When Al_Si at the C core of the 90° Shockley partial dislocation in carborundum (SiC) (F-43m) (Burgers vector 1/6⟨112⟩, line along ⟨110⟩, glide plane (111), core structure: glide set, with the double-period reconstruction, one defect per 12.3 Å of line) is calculated with r2SCAN (remark: this method missed its lab check in Si), the binding energy to the dislocation (positive = attractive) at a Fermi level 0.52 eV above the VBM is 0.51 eV and the binding energy to the dislocation (positive = attractive) at a Fermi level 1.72 eV above the VBM is 0.51 eV.

When Si-site Cu impurity at the 90-degree Shockley partial dislocation in elemental silicon (Si) (Fd-3m) (Burgers vector 1/6⟨112⟩, line along ⟨110⟩, glide plane (111), core structure: glide set, with the double-period reconstruction, one defect per 15.4 Å of line) is calculated with r2SCAN (remark: this method missed its lab check), the binding energy to the dislocation (positive = attractive) at a Fermi level 0.07 eV above the VBM is 1.12 eV and the binding energy to the dislocation (positive = attractive) at a Fermi level 0.59 eV above the VBM is 1.37 eV.

We ran r2SCAN on Si_P at the In core of the 30° Shockley partial dislocation in indium monophosphide (InP) (F-43m) (Burgers vector 1/6⟨112⟩, line along ⟨110⟩, glide plane (111), core structure: glide set, with its core atoms paired along the line, one defect per 16.7 Å of line) (remark: this method missed its lab check in Si; includes the potential of a charged line, which depends on the cell) and found that its binding energy to the dislocation (positive = attractive) at a Fermi level 0.56 eV above the VBM is 0.65 eV and its binding energy to the dislocation (positive = attractive) at a Fermi level 1.01 eV above the VBM is 0.15 eV.

We ran r2SCAN on O_i at the As core of the vacancy-type Frank partial in gallium monoarsenide (GaAs) (F-43m) (1/3⟨111⟩ partial dislocation, line along ⟨110⟩, fault in the (111) plane, core configuration of lowest energy found, periodic images of the defect 16.0 Å apart along the line) (remark: this method missed its lab check in Si) and found that its binding energy to the dislocation (positive = attractive) at a Fermi level 0.09 eV above the VBM is 1.56 eV and its binding energy to the dislocation (positive = attractive) at a Fermi level 0.85 eV above the VBM is 1.33 eV.